First-principles data

crystal; case; functional; result
isolated neutral Sr–Pb atom pair; sign convention: + for a positive Pb end, state: lowest found; scalar-relativistic r2SCAN; "net electric dipole at a pair distance of 2.4 Å -2.33 D; net electric dipole at a pair distance of 2.6 Å -3.00 D; net electric dipole at a pair distance of 2.8 Å -3.59 D"
an isolated pair of neutral V and Ir atoms; lowest electronic state found, positive if the Ir end is positive; scalar-relativistic r2SCAN; "net electric dipole at a pair distance of 1.3 Å -0.09 D; net electric dipole at a pair distance of 1.4 Å -0.29 D; net electric dipole at a pair distance of 1.5 Å -0.45 D; net electric dipole at a pair distance of 1.6 Å -0.69 D; net electric dipole at a pair distance of 1.8 Å -1.87 D"
gaseous SeMe(iBu); -; PBE0-D3(BJ); "dipole moment of the molecule, μ 1.57 D; energy of the highest-lying occupied molecular orbital -5.97 eV; calculated HOMO-LUMO energy gap 5.75 eV; zero-point vibrational energy (ZPVE) 419.2 kJ mol⁻¹; S°_298 393 J/(mol K); ω of the strongest IR band (harmonic) 3117 cm^-1"
an isolated pair of neutral Mg and In atoms; lowest electronic state found, positive if the In end is positive; scalar-relativistic r2SCAN; "net electric dipole at a pair distance of 0.5 Å 1.10 D; net electric dipole at a pair distance of 0.6 Å 2.04 D; net electric dipole at a pair distance of 0.7 Å 1.81 D; net electric dipole at a pair distance of 0.8 Å -1.53 D; net electric dipole at a pair distance of 0.9 Å -1.10 D; net electric dipole at a pair distance of 1 Å -0.74 D"
gaseous [Zn(vinyl)2]2; -; PBE0-D3(BJ); "dipole moment of the molecule, μ 0.92 D; energy of the highest-lying occupied molecular orbital -7.31 eV; calculated HOMO-LUMO energy gap 5.57 eV; zero-point vibrational energy (ZPVE) 440.1 kJ mol⁻¹; S°_298 521 J/(mol K); ω of the strongest IR band (harmonic) 1002 cm^-1"
isolated neutral Ti–Ga atom pair; sign convention: + for a positive Ga end, state: lowest found; scalar-relativistic r2SCAN; "net electric dipole at a pair distance of 0.6 Å -2.69 D; net electric dipole at a pair distance of 0.7 Å -3.39 D; net electric dipole at a pair distance of 0.8 Å -3.94 D; net electric dipole at a pair distance of 0.9 Å -5.80 D; net electric dipole at a pair distance of 1 Å -5.68 D; net electric dipole at a pair distance of 1.1 Å -6.07 D"
gaseous Nb(NMe2)3; name: tris(dimethylamido)niobium; ωB97M-V without VV10//ωB97X-D3(BJ); permanent dipole moment (PDM) 0.47 D
isolated neutral Ni–Cu atom pair; sign convention: + for a positive Cu end, state: lowest found; scalar-relativistic r2SCAN; net electric dipole at a pair distance of 2 Å -0.08 D